Calculated properties

According to r²SCAN, the (-111) surface plane of triclinic K4ZnW3O12 (P-1) has a surface energy σ of 0.36 J/m².
According to r²SCAN, the (10-11) surface plane of hexagonal ZrMn6GaSn5 (P-6m2) has a surface energy σ of 1.04 J/m².
At the r²SCAN+rVV10 level, the (011) surface plane of orthorhombic ZrRhCu2 (Pmmn) shows a surface energy σ of 2.15 J/m².
At the r²SCAN level, the (01-15) surface plane of rhombohedral Sr3Ta2O8 (R-3m) shows a surface energy σ of 0.74 J/m².
According to r²SCAN, the (310) surface of LaTiTaO6 (Pna21) has a surface energy σ of 1.08 J/m².
At the r²SCAN+rVV10 level, the (221) surface of Nd3AlSe6 (Cmc21) shows a surface energy σ of 0.65 J/m².
At the r²SCAN level, the (110) surface plane of orthorhombic Mg3HfPt4 (Pmma) shows a surface energy σ of 1.67 J/m².
According to r²SCAN, the (310) surface plane of cubic C5N4 (I-43m) has a surface energy σ of 0.10 J/m².